Computed values

With r2SCAN meta-GGA, we obtain for a Zn atom (bonded to 4 O; 3.46 Å from the defect) at an O vacancy holding one H (charge +1; as H on metal; the missing O was bonded to 1 Ga and 2 Zn; nearest metals Zn at 1.8 Å, Zn at 2.6 Å, Ga at 3.5 Å, Zn at 3.6 Å and Zn at 3.6 Å) in glassy InGaZnO$_{4}$ (remark: not checked against measurements; a learned potential made the glass; includes a lasting rearrangement of the glass; without the cell's charged background, about 0.2 eV higher per unit of positive charge; with the core hole its sign may differ) an initial-state Zn 1s core-level binding energy shift relative to the Zn average in the defect-free film of 0.07 eV and an initial-state Zn 1s core-level shift (CLS) from the same atom's binding energy in the pristine structure of -0.20 eV.
Calculations on the reaction H2O(g) → OH* + H* (dissociative adsorption) at the two atoms of one dimer (bare As and bare As) on clean GaAs(001)(2×4)-β2 (the dimer is a top one, 2.55 nm² cell) with RPBE//r²SCAN+rVV10 (remark: not checked against measurements) yield an E$_{ads}$ of the unreacted molecule (negative = bound) of -0.29 eV and a reaction energy ΔE, separated reactants → product of 1.45 eV.
With ωB97X-D3(BJ), we obtain for gaseous B(NCO)3⁺ (doublet, cation of: tris(isocyanato)borane) a shortest central atom–ligand distance d(B–N) of 1.370 Å, a longest B–N distance from the central atom to a ligand of 1.454 Å, a smallest nitrogen–boron–nitrogen angle of 104 ° and a largest ∠N–B–N of 131 °.
With PBE0-D3(BJ)//ωB97X-D3(BJ), we obtain for the gas-phase dissociative ionization e⁻ + SiCpCl2 → SiCpCl⁺ + Cl + 2 e⁻ (remark: not checked against measurements) a thermodynamic energy threshold E$_{thr}$ at 0 K of 10.53 eV.
With DFT-LDA, we obtain for zinc blende AlN with Mg on 4.17% of the cation sites and Sn on 4.17% of the cation sites (stress-free, one quasi-random Al44Mg2Sn2N48 cell) (remark: not checked against measurements) an a of 4.377 Å.
Calculations on gaseous SeHMe (name: hydrido(methyl)selenium) with r²SCAN-D4//ωB97X-D3(BJ) (remark: not checked against measurements; not a one-electron transition, so may not be a spectrum's first strong band; the ion is at best metastable) yield a VDE of the anionic complex of weakly interacting fragments of 2.01 eV.
Calculations on the reaction Hf-O + HF → Hf-F + H-O of one molecule with one Hf-O bond in HfAl$_{2}$O$_{5}$ with an amorphous structure (at one 2.23 Å bond picked as typical, with the attacked Hf bonded to 5 O, and the leaving O to 1 Al and 2 Hf at angles of 100° and 140° to the bond) with r²SCAN+rVV10 (remark: this method missed its lab check on reaction energies; a learned potential made the glass; other bonds change too; the search is unsure in glasses with a metal; the molecule falls apart with no barrier) yield a reaction free energy (25 °C, 1 bar of each gas) of 0.67 eV, a reaction free energy (400 °C, 1 bar of each gas) of 1.26 eV and a reaction free energy (900 °C, 1 bar of each gas) of 2.04 eV.
Calculations on an O atom (bonded to 3 In; 3.52 Å from the defect) at an O vacancy (charge +2; the missing O was bonded to 3 In; nearest metals In at 2.1 Å, In at 2.1 Å, In at 2.3 Å, In at 3.5 Å and In at 3.6 Å) in glassy In$_{2}$O$_{3}$ with LAK on r²SCAN geometries (remark: such values missed their lab check; a learned potential made the glass; includes a lasting rearrangement of the glass) yield a NQCC C_Q for ¹⁷O of 4.19 MHz.
Calculations on the reaction CH3C(CH2)CH3* → CH3C(CH2)CH2* + H* on Al-terminated RuAl(100) with harmonic transition-state theory on optB88-vdW//rev-vdW-DF2 (remark: the same calculation in rev-vdW-DF2 missed its lab check on barriers) yield a log10 k$_{f}$(200 °C) in s⁻¹ of 2.5, a log10 k$_{f}$(300 °C) in s⁻¹ of 4.3, a log10 k$_{f}$(400 °C) in s⁻¹ of 5.6, a log₁₀(k_−1/s⁻¹), reverse step, per site with θ = 1 for each reacting adsorbate, T = 300 °C of 1.4 and a log₁₀ of the surface reaction probability per collision from the gas phase at 300 °C of -5.0.
Calculations on oxygen at the phosphorus position in gallium(III) phosphide (net spin 0 μB at charge +1 and 1 μB at charge 0) with HISS (remark: this level is far from its measurements; such values missed their lab check) yield a vertical emission energy for recombination of a conduction band electron with the defect in charge state +1 of 0.56 eV, a vertical electron photoionization energy of the defect in charge state 0 of 1.43 eV, a vertical emission energy for radiative capture of a hole by the defect in charge state 0 of 1.11 eV and a vertical optical ionization energy, hole to the valence band, initial charge state +1 of 1.98 eV.
Calculations on the gas-phase reaction CoH(CO)4 → Co(CO)4 + H with ωB97M-V//PBE0-D3(BJ) (remark: not checked against measurements; unsure, as CCSD(T) disagrees) yield a bond dissociation enthalpy at 298 K of 249.6 kJ/mol, a ΔG (298 K, 1 bar) of 212 kJ/mol, a ΔG (500 K, 1 bar) of 186 kJ/mol and a ΔG (700 K, 1 bar) of 160 kJ/mol.
With transition-state theory on rev-vdW-DF2//r²SCAN+rVV10, we obtain for the reaction O-[C2H6ClSi]* + MoCl5 → O-MoCl4* + [C2H6ClSi]Cl at a full inhibitor layer of dichlorodimethylsilane (bound by SiMe2Cl2 + H* → SiC2H6Cl* + HCl; 2.8 per nm²), less one molecule per cell, on non-crystalline SiO$_{2}$ with 4.1 surface OH groups per square nanometer (1.45 nm² cell, gas at 10 Pa) (remark: not checked against measurements; from a constrained structure, not a true saddle; one patch of a glass that a learned potential made; the slab has a lower form; the true top may be higher; with estimated vibrations) a common logarithm of the net per-site reaction rate in s⁻¹ at 250 °C, competition from other reactions ignored of -7.7, a common logarithm of the net per-site reaction rate in s⁻¹ at 400 °C, competition from other reactions ignored of -6.3 and a common logarithm of the net per-site reaction rate in s⁻¹ at 550 °C, competition from other reactions ignored of -5.3.
Calculations on the reaction Hf(NMe2)4 → HfC8H24N4(H)* (in which the surface's O-H bond parts, with what it took from the surface in brackets; Hf(NMe2)4 = tetrakis(dimethylamido)hafnium) at a full inhibitor layer of hexamethyldisilazane (bound by SiMe3(NHSiMe3) + H* → SiC3H9* + SiC3H11N; 2.5 per nm²) on amorphous HfO2 with 6.7 OH per nm² (1.19 nm² cell) with r²SCAN+rVV10 (remark: not checked against measurements; one patch of a glass that a learned potential made) yield an E$_{TS}$ relative to the separated reactants of -0.47 eV, a transition-state energy relative to the adsorbed state of 0.35 eV and a change in transition-state energy on inhibition, inhibited minus uninhibited, most favourable site on each surface of 1.98 eV.
Calculations on Ta(NH$_{3}$)Br$_{2}$* decomposition to TaBr$_{2}$* and NH$_{3}$* over the N-terminated (10-11) facet of epsilon-TaN with rev-vdW-DF2 yield a TS Ta···N distance (bond cleavage) of 2.73 Å, an imaginary frequency of the transition state (magnitude, rigid slab) of 165 cm^-1, a Bader charge on the adsorbate in the transition state (net) of 0.49 e and a change in forward activation energy on including zero-point energy of -0.02 eV.
With r²SCAN+rVV10, we obtain for AlMe3 adsorbed on Si0.5Ge0.5(100), with OH on each dimer's Si and H on its Ge, on alternate sides of the row (coverage 0.82 per nm², reacted: split into AlC2H7O (with OH from the surface, unbound) and CH3 (on Si), 1 Al-C bond opened) (remark: not checked against measurements; one random arrangement of the alloy; counts from the monomer, though the vapour can be largely dimers; other products may be lower) an adsorption energy of the reacted state relative to the gas-phase molecule (negative if exothermic) of -1.72 eV.
With r²SCAN+rVV10, we obtain for an unsupported (001) nanosheet comprising 3 cationic layers of orthorhombic Pca21-ZrO$_{2}$ (polar axis c, with 1 × (OH⁻ added on the positive face and H⁺ added on the negative face) per 27 Å² cell) (remark: not checked against measurements) an average bond length of 2-fold coordinated O at the positive polar surface of 2.01 Å, a mean Bader charge of 2-coordinate oxygen at the positively polarised face of -1.29 e, an average bond length of 4-fold coordinated O at the positive polar surface of 2.25 Å, a mean Bader charge of 4-coordinate oxygen at the positively polarised face of -1.36 e, an average bond length of OH coordinated to 2 cations on the positively polarized surface of 2.24 Å and an average Bader charge q$_{B}$ of OH bridging 2 cations on the positively polarised face of -0.71 e.
Calculations on the loss of F⁻ from VF$_{4}$ on gas-phase electron attachment to leave neutral VF$_{3}$ with CCSD(T)//ωB97X-D3(BJ) (remark: not checked against measurements; some of this molecule's thresholds have a large triples correction; a structure keeps a stray imaginary mode) yield a thermodynamic energy threshold E$_{thr}$ at 0 K of 1.34 eV.
With r²SCAN+rVV10, we obtain for HBr on the bare tantalum (110) surface (coverage 0.81 per nm², intact) (remark: this method missed its lab check; at best metastable, as a reacted form is lower in r2SCAN+rVV10) an adsorption energy, negative when adsorption is favourable of -0.44 eV.
With rev-vdW-DF2, we obtain for SiMe3Cl adsorbed on bare Pt(111) (coverage 0.94 per nm², reacted: split into SiC3H9 (on Pt) and Cl (on Pt), 1 Si-Cl bond opened) (remark: the same calculation in r2SCAN+rVV10 missed its lab check; other products may be lower) an adsorption energy of the reacted state relative to the gas-phase molecule (negative if exothermic) of -1.15 eV.
Calculations on neutral aqueous hydrolysis of GeCl$_{2}$(OH)–OGeH$_{3}$ (a cluster mimicking GeO$_{2}$) at the Ge–O bond (3 further explicit waters, in pure water, associative path) with ωB97M-V/SMD//B3LYP-D4 (remark: this method missed its lab check) yield an electronic energy of the adduct (third intermediate) referenced to the infinitely separated reactants of -38.4 kJ/mol, an electronic energy of the fourth transition state (Ge–O bond breaking) with respect to the isolated reactants of -21.6 kJ/mol and a ΔE$_{elec}$ of the product complex vs. separated reactants of -32.5 kJ/mol.
Calculations on NH$_{3}$ on the bare tungsten (110) surface (coverage 0.88 per nm², intact) with RPBE yield a minimum N-W distance between adsorbate N and surface W of 2.33 Å.
Calculations on splitting of chemisorbed AlHCl into adsorbed AlH and a chlorine adatom on Al-terminated Al$_{3}$Ti(110) with harmonic transition-state theory on RPBE//rev-vdW-DF2 yield a log10 k$_{f}$(200 °C) in s⁻¹ of 8.8, a log10 k$_{f}$(300 °C) in s⁻¹ of 9.5, a log10 k$_{f}$(400 °C) in s⁻¹ of 10.1 and a log₁₀(k_−1/s⁻¹), reverse step, per site with θ = 1 for each reacting adsorbate, T = 300 °C of 12.1.
Calculations on gaseous AsFCl2 (name: dichlorofluoroarsine) with ωB97M-V//ωB97X-D3(BJ) yield a chlorine 3p content of the orbital vacated by vertical electron removal of 55 %, an arsenic 4p content of the orbital vacated by vertical electron removal of 20 %, an arsenic 4s content of the orbital vacated by vertical electron removal of 16 %, a fluorine 2p content of the orbital vacated by vertical electron removal of 7 % and a root-mean-square (RMS) radius of the orbital from which the electron is removed in vertical ionization of 2.0 Å.
With rev-vdW-DF2, we obtain for a substitutional Mg impurity at a lattice site 2.3 Å beneath the (111) surface of Pd a z(Mg) − z(top atoms of clean surface) of -2.20 Å, an off-center displacement of Mg of 0.07 Å, a distance from the magnesium atom to its nearest palladium neighbor of 2.72 Å, a q$_{Bader}$(Mg) of 1.55 e and a maximum host-atom displacement Δr$_{max}$ of 0.02 Å.
Calculations on an isolated neutral K–Zr atom pair (lowest electronic state found, relative to the separate atoms) with scalar-relativistic CCSD(T) (remark: not checked against measurements) yield an energy relative to the separated atoms at R = 0.4 Å of 2640.3 eV, an energy relative to the separated atoms at R = 0.45 Å of 1876.6 eV, an energy relative to the separated atoms at R = 0.5 Å of 1377.8 eV, an energy relative to the separated atoms at R = 0.6 Å of 805.2 eV, an energy relative to the separated atoms at R = 0.7 Å of 502.1 eV and an energy relative to the separated atoms at R = 0.8 Å of 321.0 eV.
With r²SCAN+rVV10, we obtain for bare Ru(10-10) following oxygen adsorption, 6.5 × 10¹⁴ cm⁻² O added (0.92 nm² cell) (remark: from a provisional projection; r2SCAN+rVV10's magnetism here may be an artefact) an average O–Ru ICOHP of added O bonded to 3 Ru of -3.38 eV and a mean O-Ru bond order (ICOBI) for added O bonded to 3 Ru of 0.47.
With RPBE, we obtain for Al$_{8}$Mo$_{3}$ (C2/m, No. 12) (remark: it has a gap in HSE06, so may be no metal) a lattice constant a of 9.2799 Å, a cell parameter along the b axis of 3.6765 Å and a lattice parameter c of 10.1433 Å.
With LDA on r²SCAN geometries, we obtain for glide on (110) with slip vector 1/2[1-10] in aluminium antimonide (F-43m, No. 216) (remark: not checked against measurements) an unstable stacking-fault energy, relaxed only along the normal of 1098 mJ/m².
With B2GP-PLYP-D3(BJ)//ωB97X-D3(BJ), we obtain for gaseous RhCl2Br⁻ (quartet, anion of: bromodichlororhodium) (remark: a ground state's spin is unsure) an E$_{el}$(doublet) − E$_{el}$(quartet) of 0.01 eV.
With HISS, we obtain for interstitial O in amorphous In-Ga oxide (In:Ga = 2:1) (at a site where it rests at charge 0 as a peroxide ion, with O bonded to Ga at 2.03 Å, In at 2.17 Å, In at 2.58 Å, and O bonded to Ga at 2.13 Å, In at 2.23 Å) (remark: a learned potential made the glass; not checked against measurements, and a related check on crystals missed; one site in one model) an E$_{CBM}$ - E(0/2−) of 0.81 eV and an E(0/2−) - E$_{VBM}$ of 2.59 eV.
With r²SCAN + one-dimensional multiphonon theory with HSE06 coupling, we obtain for vanadium at the silicon position in β-trisilicon tetranitride (P6$_{3}$/m, No. 176) (net spin 0 μB at charge +1 and 1 μB at charge 0) (remark: depends on where the coupling is taken; such values missed their lab check badly, and real capture can be far faster) a hole capture cross-section σ$_{p}$ at 300 K via direct multiphonon emission, defect charge q = 0 before capture of 4.9e-19 cm².
With CCSD(T)//PBE0-D3(BJ), we obtain for the gas-phase reaction SiH3(NMe2) + H2O → SiH3(OH) + HNMe2 (remark: not checked against measurements) a molar enthalpy of reaction, Δ_rH_m, at 298 K of -34.5 kJ/mol.